Simulation summary

Task: estimate the hybrid DFT (HSE06) result for neutral V_Cu in Cu6InO8Cl in Fm-3m (32-atom cell).
Answer: electronic DOS in a window of about ±0.4 eV centered on the Fermi energy 0.339 states/eV per atom

Task: estimate the N12 result for NaRuO3 in C2/m.
Answer: electronic DOS in a window of about ±0.4 eV centered on the Fermi energy 0.521 states/eV per atom

Task: estimate the BEEF-vdW result for Ba2Pt3 in C2/c.
Answer: electronic DOS in a window of about ±0.4 eV centered on the Fermi energy 0.378 states/eV per atom

Q: What does DFT (r2SCAN) give for MoAgCl6 in R-3?
A: The electronic DOS in a window of about ±0.4 eV centered on the Fermi energy is 0.412 states/eV per atom, the spin polarization near E_F is 98.47 % and the maximum site-projected spin moment is 1.014 μB.